In₂OsTi (space group F4̄3m) / vdW-DF-C09 / theoretical bandgap energy 0.00 eV